## La2IrZn7 [P-4m2, #115]
r²SCAN results
⟨q_Bader⟩(La): 1.52 e
⟨q_Bader⟩(Ir): -1.25 e
⟨q_Bader⟩(Zn): -0.26 e

## FeTiO3 [Cmcm]
r2SCAN+U results
⟨q_Bader⟩(Fe): 1.49 e
⟨q_Bader⟩(Ti): 2.31 e
⟨q_Bader⟩(O): -1.27 e

## BaCuPu2N4 [Cmcm, #63]
r²SCAN results
⟨q_Bader⟩(Ba): 1.38 e
⟨q_Bader⟩(Cu): 0.59 e
⟨q_Bader⟩(Pu): 2.02 e
⟨q_Bader⟩(N): -1.50 e

## Hf3N [R-3c]
r²SCAN results
⟨q_Bader⟩(Hf): 0.67 e
⟨q_Bader⟩(N): -2.02 e

## CdMnPuO6 [P-31c, #163]
r2SCAN+U results
⟨q_Bader⟩(Cd): 1.44 e
⟨q_Bader⟩(Mn): 1.99 e
⟨q_Bader⟩(Pu): 2.67 e
⟨q_Bader⟩(O): -1.02 e

## VIr2Zn2 [Cmmm, #65]
r²SCAN results
⟨q_Bader⟩(V): 1.31 e
⟨q_Bader⟩(Ir): -0.96 e
⟨q_Bader⟩(Zn): 0.31 e

## ZnHf(SO4)3 [R3c]
r²SCAN results
⟨q_Bader⟩(Zn): 1.56 e
⟨q_Bader⟩(Hf): 2.86 e
⟨q_Bader⟩(S): 4.15 e
⟨q_Bader⟩(O): -1.41 e

## U2O2Cl5 [Cmmm, #65]
r2SCAN+U results
⟨q_Bader⟩(U): 2.67 e
⟨q_Bader⟩(O): -1.10 e
⟨q_Bader⟩(Cl): -0.63 e

## TiFe2Pd6 [Fmmm]
r²SCAN results
⟨q_Bader⟩(Ti): 1.59 e
⟨q_Bader⟩(Fe): 0.76 e
⟨q_Bader⟩(Pd): -0.52 e

## Sr2AgGa3Al4 [P-4m2, #115]
r²SCAN results
⟨q_Bader⟩(Sr): 1.34 e
⟨q_Bader⟩(Ag): -1.29 e
⟨q_Bader⟩(Ga): -1.66 e
⟨q_Bader⟩(Al): 0.90 e

## Rb6Au2OF [R-3m, #166]
r2SCAN+rVV10 results
⟨q_Bader⟩(Rb): 0.75 e
⟨q_Bader⟩(Au): -1.06 e
⟨q_Bader⟩(O): -1.47 e
⟨q_Bader⟩(F): -0.89 e

## C6H6ClN3O2 [Pc, #7]
r2SCAN+rVV10 results
⟨q_Bader⟩(C): 0.86 e
⟨q_Bader⟩(H): 0.22 e
⟨q_Bader⟩(O): -1.19 e
⟨q_Bader⟩(N): -1.30 e
⟨q_Bader⟩(Cl): -0.20 e

## RuRhGa2 [Fm-3m, #225]
r²SCAN results
⟨q_Bader⟩(Ru): -0.57 e
⟨q_Bader⟩(Rh): -0.70 e
⟨q_Bader⟩(Ga): 0.64 e

## La5AlSi2O13 [Pm]
r²SCAN results
⟨q_Bader⟩(La): 2.21 e
⟨q_Bader⟩(Al): 2.54 e
⟨q_Bader⟩(Si): 3.30 e
⟨q_Bader⟩(O): -1.55 e

## CaCr2HfO6 [R3, #146]
r2SCAN+U results
⟨q_Bader⟩(Ca): 1.60 e
⟨q_Bader⟩(Cr): 1.87 e
⟨q_Bader⟩(Hf): 2.67 e
⟨q_Bader⟩(O): -1.33 e

## PtSn5 [I4/mcm]
r²SCAN results
⟨q_Bader⟩(Pt): -1.25 e
⟨q_Bader⟩(Sn): 0.25 e

## La3Ge4 [Cmcm, #63]
r²SCAN results
⟨q_Bader⟩(La): 1.40 e
⟨q_Bader⟩(Ge): -1.05 e

## Cu2GaAlO2(AsO4)2 [P21]
r2SCAN+U results
⟨q_Bader⟩(Cu): 1.30 e
⟨q_Bader⟩(Ga): 2.00 e
⟨q_Bader⟩(Al): 2.58 e
⟨q_Bader⟩(As): 2.88 e
⟨q_Bader⟩(O): -1.29 e

## Sc2RhPdGa4 [Amm2, #38]
r²SCAN results
⟨q_Bader⟩(Sc): 1.60 e
⟨q_Bader⟩(Rh): -1.34 e
⟨q_Bader⟩(Pd): -1.25 e
⟨q_Bader⟩(Ga): -0.15 e

## Co7NiP4 [Pm]
r²SCAN results
⟨q_Bader⟩(Co): 0.23 e
⟨q_Bader⟩(Ni): 0.30 e
⟨q_Bader⟩(P): -0.47 e

## Sc6Co5Ga [Immm, #71]
r²SCAN results
⟨q_Bader⟩(Sc): 1.44 e
⟨q_Bader⟩(Co): -1.43 e
⟨q_Bader⟩(Ga): -1.46 e

## C7H13Cl2Mo2NO6 [P-1, #2]
r2SCAN+rVV10 results
⟨q_Bader⟩(N): -1.36 e
⟨q_Bader⟩(H): 0.16 e
⟨q_Bader⟩(Mo): 2.38 e
⟨q_Bader⟩(C): 0.27 e
⟨q_Bader⟩(O): -1.03 e
⟨q_Bader⟩(Cl): -0.63 e

## ferrous tantalate (FeTa2O6) [P4_2/mnm, #136]
r2SCAN+U results
⟨q_Bader⟩(Fe): 1.54 e
⟨q_Bader⟩(Ta): 3.06 e
⟨q_Bader⟩(O): -1.28 e

## Cs2Y2US6 [C2/m, #12]
r2SCAN+rVV10 results
⟨q_Bader⟩(Cs): 0.82 e
⟨q_Bader⟩(Y): 2.03 e
⟨q_Bader⟩(U): 2.14 e
⟨q_Bader⟩(S): -1.31 e